Simulation summary

When the surface reaction NHN_ads → NH_ads + N_ads on single-crystal Ru(10-15) is calculated with harmonic transition-state theory on rev-vdW-DF2 (remark: this method missed its lab check on barriers), the log10 of the forward rate constant in s⁻¹ (200 °C) is 10.3, the log10 of the forward rate constant in s⁻¹ (300 °C) is 10.8, the log10 of the forward rate constant in s⁻¹ (400 °C) is 11.2 and the log10 of the backward rate constant in s⁻¹ (300 °C, per site at unit coverages) is -0.4.
We ran harmonic transition-state theory on rev-vdW-DF2 on the splitting of surface-bound MoO(N(CH3)2) into surface-bound MoO and N(CH3)2 fragments on the (321) face of molybdenum (remark: this method missed its lab check on barriers) and found that its log10 of the forward rate constant in s⁻¹ (200 °C) is 6.4, its log10 of the forward rate constant in s⁻¹ (300 °C) is 7.5, its log10 of the forward rate constant in s⁻¹ (400 °C) is 8.4 and its log10 of the backward rate constant in s⁻¹ (300 °C, per site at unit coverages) is 3.2.